Simulation summary

When substitutional S on a Ti site at the C54 TiSi₂(001)/N-terminated wurtzite AlN(0001̄) coincidence interface (0.79 nm² per solute atom, 4:9 coincidence of surface unit cells, 0.1° in-plane rotation, strain in AlN of 2.5% and 1.9%, a-axis shortest and c-axis longest) is calculated with r²SCAN (remark: not checked against measurements; an idealized interface, with no sites tried inside the AlN; may depend strongly on the coverage; the conductor would break within itself first; the fracture surfaces are metastable), the free-surface segregation energy from a substitutional site in bulk TiSi2 (negative if bound) (solute on the TiSi2 fracture surface) is -5.52 eV.

We ran r²SCAN on Sb substituting for Si at the coincidence interface of C54 TiSi₂(001) with Ta-terminated WC-type TaN(0001) (1.38 nm² per solute atom, 7:19 coincidence of surface unit cells, 4.2° in-plane rotation, strain in TaN of -1.2% and -1.8%, a-axis shortest and c-axis longest) (remark: not checked against measurements; an idealized interface, with no sites tried inside the TaN; the host has moments that may be an artifact; the conductor would break within itself first) and found that its free-surface segregation energy from a substitutional site in bulk TiSi2 (negative if bound) (solute on the TiSi2 fracture surface) is -1.66 eV.

When Mn-for-Si substitution at the coherent TiSi₂(C54)(001)/O-terminated SiO₂(α-quartz)(0001) interface (0.59 nm² per solute atom, 1:1 coincidence of surface unit cells, 0.1° in-plane rotation, strain in SiO₂ of -2.9% and -3.4%, a-axis shortest and c-axis longest) is calculated with r²SCAN (remark: not checked against measurements; an idealized interface, with no sites tried inside the SiO2; may depend strongly on the coverage; the host has moments that may be an artifact; the conductor would break within itself first; the fracture surfaces are metastable; the bare oxygen-rich face may have a lower form), the free-surface segregation energy from a substitutional site in bulk TiSi2 (negative if bound) (solute on the TiSi2 fracture surface) is -1.39 eV.